Simulation summary

O vacancy in the vicinity of the a-InGa3Zn2O8/a-HfO2 interface, mixed Ga/In coordination (1 Ga, 2 In), 4.1 Å inside a-InGa3Zn2O8 from interface 1
functional: HSE06
remark: one site in one model
M_tot (spin) for charge state +2: 0.00 Bohr magnetons
smallest Ga-In spacing across the vacancy for defect charge +2: 3.80 angstrom

SiO2 in the amorphous state, reaction Si-O + H2 → Si-H + H-O of one molecule with one Si-O bond, for one 1.64 Å Si–O bond selected for low product energy, attacked Si coordinated by 4 O, leaving O by 2 Si, Si–O–Si angle 157°
functional: rev-vdW-DF2 on r2SCAN+rVV10 geometries
remark: barely checked against measurements; a learned potential made the glass; probably about 0.2 eV too low, to judge by coupled cluster on molecules
TS energy (relative to the isolated molecule and bare glass): 2.35 eV
E_a (from the molecule's lowest state next to the bond): 2.20 eV

loss of one Br atom from adsorbed AlBr3 to the W(110) surface, leaving AlBr2* and Br*
functional: r2SCAN+rVV10//rev-vdW-DF2
remark: the same calculation in rev-vdW-DF2 missed its lab check; a pose with a barely broken bond is lower
reaction barrier measured from the adsorbed reactant: 0.01 eV

amorphous In-Ga-Zn-O (In:Ga:Zn = 2:2:1), O atom (bonded to 3 In; 3.10 Å from the defect) at interstitial H (charge +1; as a hydroxyl; nearest metals Ga at 2.3 Å, Ga at 2.4 Å, Ga at 2.6 Å, Zn at 2.7 Å and In at 2.7 Å)
functional: r²SCAN
remark: not checked against measurements; a learned potential made the glass; without the cell's charged background, about 0.2 eV higher per unit of positive charge; with the core hole its sign may differ
O 1s XPS binding energy shift (initial-state approximation) referenced to the mean of all O sites in the defect-free film: 0.11 eV
initial-state oxygen 1s core-electron binding energy minus that of the same atom without the defect: 0.01 eV

Mg-for-W substitution in amorphous W2C, averaged over sites
functional: r²SCAN
remark: not checked against measurements; a learned potential made the glass; only 1 site gave a value; sites were chosen for an easy hop of the host's atom
jump barrier into an adjacent tungsten vacancy: 0.46 eV
activation energy offset from tungsten self-diffusion by vacancy hopping (migration energy difference minus vacancy binding energy): 0.02 eV

RhAl in Pm-3m, sheared along [-1-11] on (112), cell otherwise free to relax
functional: r²SCAN
strain energy at 1.4% shear strain: 0.9 meV atom⁻¹
strain energy at 3.5% shear strain: 5.3 meV atom⁻¹
strain energy at 7% shear strain: 17.2 meV atom⁻¹
strain energy at 10.5% shear strain: 33.4 meV atom⁻¹
strain energy at 14% shear strain: 54.8 meV atom⁻¹
strain energy at 17.5% shear strain: 80.9 meV atom⁻¹

t-phase HfO2 (P42/nmc) with 6.25% Eu (cation-site basis) and 1.56% compensating O vacancies (O-site basis), relaxed lattice parameters and positions (zero stress), one Hf30Eu2O63 SQS, no configurational averaging
functional: r2SCAN+rVV10
remark: the tetragonal cell is distorted, and is tetragonal only on average; the cell is held, and may deform if free
mean BEC of Eu: 4.05 e
mean BEC of Hf: 5.23 e
mean BEC of O: -2.62 e

diamond (Fd-3m) with B_C defects at a concentration of 2.8×10²¹ cm⁻³ (site fraction 1.56%), regularly spaced neutral dopants, constrained to the pristine r2SCAN cell, no SO coupling
functional: HSE06 on r2SCAN geometries
remark: this method missed its lab check
computed hole-induced band gap change in the pristine host (jellium model, equal carrier density): -0.054 eV
optical effective mass m*_opt of the dopant-free host with as many holes and a uniform neutralizing background: 0.506 m₀
unscreened plasma energy of the pristine host with as many holes and a uniform compensating background charge: 2.75 eV

HfSiO4 in the amorphous state, reaction Hf-O + HCl → Hf-Cl + H-O of one molecule with one Hf-O bond, one typical site: 2.16 Å bond, attacked Hf with 7 O neighbors, leaving O with 1 Si and 2 Hf neighbors, angles to the bond 91° and 137°
functional: r2SCAN+rVV10
remark: a learned potential made the glass; the attacked bond doesn't fully break
ZPE(products) − ZPE(free reactant molecule) − ZPE(empty glass): 0.12 eV

gas-phase dissociative ionization e⁻ + AlMe(OH)2 → Al(OH)2 + CH3⁺ + 2 e⁻
functional: ωB97M-V//ωB97X-D3(BJ)
remark: not checked against measurements
E_th (thermochemical, 0 K): 13.43 eV

amorphous InGaZnO4 (cooled at 270 K/ps), O atom (bonded to 1 In and 3 Ga; 3.17 Å from the defect) at an O vacancy (charge +2; the missing O was bonded to 1 In and 2 Ga; nearest metals Ga at 2.1 Å, In at 2.2 Å, Ga at 2.4 Å, Zn at 3.0 Å and Ga at 3.0 Å)
functional: r²SCAN
remark: such values missed their lab check; a learned potential made the glass; includes a lasting rearrangement of the glass
¹⁷O C_Q: -3.02 MHz
quadrupolar asymmetry parameter η_Q: 0.84

gaseous AsPhCl2, name: dichloro(phenyl)arsine
functional: r2SCAN-D4//ωB97X-D3(BJ)
remark: not checked against measurements
first vertical ionization energy: 9.16 eV
adiabatic ionization potential: 8.77 eV
vertical electron affinity: 0.41 eV
electron affinity E(optimized neutral) − E(optimized anion): 1.69 eV
vertical detachment energy of the anion: 3.38 eV